Crystal  Space group  Case  Functional  Remark  Result
dried amorphous SiO<sub>2</sub> surface with strained, exposed Si and a free OH density of 1.4 nm⁻²  -  Si atom (in HI2Si; bonded to H and 2 I, and to O of the surface) of reacted SiH2I2 (split into HI2Si (on O) and H (on Si)), adsorption density 0.69 nm⁻²  r²SCAN on r²SCAN+rVV10 geometries  one small patch, and a learned potential made the glass; the surface is metastable, as it has a lower form; other products may be lower  ground-state partial charge on Si from Bader analysis 2.55 e; final-state partial charge on Si from Bader analysis, including the charge of the core hole 1.52 e; gain in QTAIM electron population of the adsorbate due to the core hole (exaggerates the charge transfer) 0.23
alpha-aluminum(III) oxide  -  Ge<sub>Al</sub>-Si<sub>Al</sub> complex, charge 0, atom: Si with 6 O at 1.82 Å, part of the defect  r²SCAN  -  ground-state q<sub>Bader</sub>(Si) 3.23 e
bare C54-TiSi2(001)  -  surface Si atom (bonded to 2 Si and 3 Ti, and to C of the adsorbate; 0.1 Å above the adsorbate-free surface's top heavy atom) beside intact adsorbed CO, coverage 0.64 per nm²  r²SCAN on r²SCAN+rVV10 geometries  the thin slab distorts; the surface is metastable, as it has a lower form  ground-state partial charge on Si from Bader analysis 0.29 e; final-state partial charge on Si from Bader analysis, including the charge of the core hole -0.39 e
bare AlN(10-10) surface  -  Si atom (bonded to 2 H and 2 Cl) of intact adsorbed SiH2Cl2, adsorption density 1.08 nm⁻²  r²SCAN on r²SCAN+rVV10 geometries  at best metastable, as a reacted form is lower  ground-state partial charge on Si from Bader analysis 2.71 e
OH/H-terminated Si(100)-(2×1) (one of each per dimer, all OH on the same side of the dimer row)  -  surface Si atom (bonded to O and 2 Si, and to O of the adsorbate; 1.4 Å below the adsorbate-free surface's top heavy atom) beside reacted hexafluoroacetylacetone (enol) (inserted into a surface Si-Si bond), adsorption density 0.85 nm⁻²  r²SCAN on r²SCAN+rVV10 geometries  other products may be lower  ground-state partial charge on Si from Bader analysis 1.63 e; final-state partial charge on Si from Bader analysis, including the charge of the core hole 0.85 e
O(2×1)/Mo(110) with threefold-hollow adsorption at θ_O = 0.5  -  Si atom (bonded to 3 H and N; Si-N 1.75 Å) of intact adsorbed trisilylamine, adsorption density 0.89 nm⁻²  r²SCAN on r²SCAN+rVV10 geometries  at best metastable, as a reacted form is lower  ground-state partial charge on Si from Bader analysis 2.73 e; final-state partial charge on Si from Bader analysis, including the charge of the core hole 1.99 e; gain in QTAIM electron population of the adsorbate due to the core hole (exaggerates the charge transfer) 0.45
beta-Si3N4  P63/m  Sb on N's site, charge +2, on the N site with 3 Si at 1.73 Å, atom: Si with 3 N at 1.69 to 1.70 Å and 1 Sb at 2.36 Å, 2.4 Å from the defect  r²SCAN  -  ground-state q<sub>Bader</sub>(Si) 2.91 e; Si Bader charge variation ΔQ with respect to the perfect lattice -0.17 e
4H-carborundum  P6<sub>3</sub>mc  As<sub>Si</sub>-v<sub>C</sub> complex, 4H structure, charge state +1, at the carbon site coordinated by 4 Si at 1.88 to 1.90 Å and the silicon site coordinated by 4 C at 1.89 to 1.90 Å  r²SCAN  the vacancy's electrons may be shared out unevenly  average net Bader charge of 3 silicon atoms at a distance of 2.4 Å from the defect centre 2.16 e; average net Bader charge of 3 carbon atoms at a distance of 2.5 Å from the defect centre -2.30 e; average net Bader charge of 6 carbon atoms at a distance of 3.2 Å from the defect centre -2.68 e; average net Bader charge of 3 silicon atoms at a distance of 3.2 Å from the defect centre 2.73 e
bare RuAl(110)  -  Si atom (bonded to 2 F, and to 2 Ru of the surface) of intact adsorbed SiF2, coverage 1.00 per nm²  r²SCAN on r²SCAN+rVV10 geometries  -  ground-state partial charge on Si from Bader analysis 1.92 e; final-state partial charge on Si from Bader analysis, including the charge of the core hole 1.26 e; gain in QTAIM electron population of the adsorbate due to the core hole (exaggerates the charge transfer) 1.50
pristine cobalt (0001) substrate  -  Si atom (in H4Si2; bonded to 2 H and Si, and to 3 Co of the surface; one of 2 alike) of reacted Si2H6 (split into H4Si2 (on Co) and 2 × H (on Co)), adsorption density 1.19 nm⁻²  r²SCAN on r²SCAN+rVV10 geometries  other products may be lower  ground-state partial charge on Si from Bader analysis 1.22 e; final-state partial charge on Si from Bader analysis, including the charge of the core hole 0.14 e; gain in QTAIM electron population of the adsorbate due to the core hole (exaggerates the charge transfer) 1.24
a-InGaZnO<sub>4</sub> (6.9 OH/nm²)  -  Si atom (in C3H9Si; bonded to 3 C, and to O of the surface) of the adsorbed product of the step O-H* + SiMe3(NMe2) → O-SiMe3* + HNMe2, adsorption density 0.86 nm⁻²  r²SCAN on r²SCAN+rVV10 geometries  one small patch, and a learned potential made the glass; the surface is metastable, as it has a lower form; the product may have lower forms  ground-state partial charge on Si from Bader analysis 2.91 e; final-state partial charge on Si from Bader analysis, including the charge of the core hole 2.27 e; gain in QTAIM electron population of the adsorbate due to the core hole (exaggerates the charge transfer) 0.24
bare NiSi(010), in the setting Pnma, whose b is the shortest axis  -  Si atom (bonded to C and 3 Cl, and to Si of the surface) of intact adsorbed SiMeCl3, coverage 0.89 per nm²  r²SCAN on r²SCAN+rVV10 geometries  the thin slab distorts; the surface is metastable, as it has a lower form; at best metastable, as a reacted form is lower  ground-state partial charge on Si from Bader analysis 1.69 e; final-state partial charge on Si from Bader analysis, including the charge of the core hole 0.87 e; gain in QTAIM electron population of the adsorbate due to the core hole (exaggerates the charge transfer) 0.94
bare TiN(100) surface  -  Si atom (bonded to 2 N and 2 C) of intact adsorbed SiMe2(NMe2)2, adsorption density 0.86 nm⁻²  r²SCAN on r²SCAN+rVV10 geometries  the hole is probably overscreened in this small cell  final-state partial charge on Si from Bader analysis, including the charge of the core hole 2.26 e; gain in QTAIM electron population of the adsorbate due to the core hole (exaggerates the charge transfer) 0.57
pristine copper (111) substrate  -  Si atom (in SiH3; bonded to 3 H, and to 3 Cu of the surface; one of 2 alike) of reacted Si2H6 (split into 2 × SiH3 (on Cu)), adsorption density 1.14 nm⁻²  r²SCAN on r²SCAN+rVV10 geometries  other products may be lower  ground-state partial charge on Si from Bader analysis 1.79 e; final-state partial charge on Si from Bader analysis, including the charge of the core hole 0.85 e; gain in QTAIM electron population of the adsorbate due to the core hole (exaggerates the charge transfer) 0.98
pristine iridium (111) substrate  -  Si atom (in C3H9Si; bonded to 3 C, and to Ir of the surface) of reacted SiMe3Cl (split into C3H9Si (on Ir) and Cl (on Ir)), adsorption density 0.98 nm⁻²  r²SCAN on r²SCAN+rVV10 geometries  other products may be lower  ground-state partial charge on Si from Bader analysis 2.53 e; final-state partial charge on Si from Bader analysis, including the charge of the core hole 1.42 e; gain in QTAIM electron population of the adsorbate due to the core hole (exaggerates the charge transfer) 1.07
hydrogen-passivated Si<sub>0.5</sub>Ge<sub>0.5</sub>(100)-2×1 surface (one H on each dimer atom)  -  surface Si atom (bonded to Si and 2 Ge, and to O of the adsorbate; 0.1 Å below the adsorbate-free surface's top heavy atom) beside reacted hexafluoroacetylacetone (enol) (turned into C5H3F6O2 (with H from the slab, on Si)), adsorption density 0.82 nm⁻²  r²SCAN on r²SCAN+rVV10 geometries  one random arrangement of the alloy; other products may be lower  ground-state partial charge on Si from Bader analysis 0.97 e; final-state partial charge on Si from Bader analysis, including the charge of the core hole 0.15 e
CuAu-type InGaAs<sub>2</sub>  -  Si<sub>In</sub> center, In and Ga in alternate (001) planes (the real alloy is mostly random), charge +1, atom: Si with 4 As at 2.41 Å, part of the defect  r²SCAN  -  ground-state q<sub>Bader</sub>(Si) 1.09 e
Ru(0001)-p(2×2)-O (θ = 1/4, hcp sites)  -  Si atom (in C3H9Si; bonded to 3 C, and to O of the surface) of the adsorbed product of the step SiMe3(NMe2) → SiMe3* + NMe2*, adsorption density 0.99 nm⁻²  r²SCAN on r²SCAN+rVV10 geometries  the product may have lower forms  ground-state partial charge on Si from Bader analysis 2.89 e; final-state partial charge on Si from Bader analysis, including the charge of the core hole 2.24 e; gain in QTAIM electron population of the adsorbate due to the core hole (exaggerates the charge transfer) 0.49
bare MgO(100)  -  Si atom (in H9NSi3; bonded to 3 H and N) of reacted trisilylamine (rearranged), coverage 0.71 per nm²  r²SCAN on r²SCAN+rVV10 geometries  other products may be lower  ground-state partial charge on Si from Bader analysis 2.74 e; final-state partial charge on Si from Bader analysis, including the charge of the core hole 2.10 e; gain in QTAIM electron population of the adsorbate due to the core hole (exaggerates the charge transfer) 0.15
Si-terminated bare CoSi<sub>2</sub>(111) surface (outermost trilayer Si-Co-Si)  -  surface Si atom (bonded to 3 Co and 3 Si, and to O of the adsorbate; 0.1 Å below the adsorbate-free surface's top heavy atom) beside reacted AlMe2(OiPr) (split into C4H10AlO (on Co and Si) and CH3 (on Si)), adsorption density 0.91 nm⁻²  r²SCAN on r²SCAN+rVV10 geometries  other products may be lower  ground-state partial charge on Si from Bader analysis 1.03 e; final-state partial charge on Si from Bader analysis, including the charge of the core hole 0.17 e
bare W(110)  -  Si atom (in C3H9Si; bonded to 3 C, and to 3 W of the surface) of reacted SiMe3Cl (split into C3H9Si (on W) and Cl (on W)), coverage 0.88 per nm²  r²SCAN on r²SCAN+rVV10 geometries  other products may be lower  ground-state partial charge on Si from Bader analysis 1.76 e; final-state partial charge on Si from Bader analysis, including the charge of the core hole 0.90 e; gain in QTAIM electron population of the adsorbate due to the core hole (exaggerates the charge transfer) 0.89
Si<sub>2</sub>N<sub>2</sub>O (disilicon dinitride oxide)  Cmc2<sub>1</sub>  H<sub>i</sub>-H<sub>i</sub> complex, charge state 0  r²SCAN  -  net atomic charge from Bader analysis for one Si atom 3.1 Å from the center of the defect 3.13 e; average net Bader charge of 2 silicon atoms at a distance of 3.2 Å from the defect centre 3.13 e; average net Bader charge of 2 nitrogen atoms at a distance of 4.6 Å from the defect centre -2.31 e; net atomic charge from Bader analysis for one N atom 4.7 Å from the center of the defect -2.31 e
gaseous trisilane (Si3H8)  -  Si atom (bonded to 3 H and Si; one of 2 alike), free gas-phase molecule  r²SCAN on r²SCAN+rVV10 geometries  -  ground-state partial charge on Si from Bader analysis 1.88 e; final-state partial charge on Si from Bader analysis, including the charge of the core hole 0.89 e
bare (-111) surface of monoclinic HfO<sub>2</sub>  -  Si atom (bonded to N and 3 C) of intact adsorbed SiMe3(NMe2), adsorption density 0.76 nm⁻²  r²SCAN on r²SCAN+rVV10 geometries  -  ground-state partial charge on Si from Bader analysis 2.84 e; final-state partial charge on Si from Bader analysis, including the charge of the core hole 2.02 e; gain in QTAIM electron population of the adsorbate due to the core hole (exaggerates the charge transfer) 0.11
N5 Ta4  I4/m  Si<sub>N</sub> center, most favorable crystallographically distinct site  r²SCAN  -  net Bader charge of silicon -0.45 e; local magnetic moment on Si 0.0 μ_B; V<sub>rel</sub> 7.5 Å³; closest Si-Ta contact 2.35 Å; closest Si-N contact 2.50 Å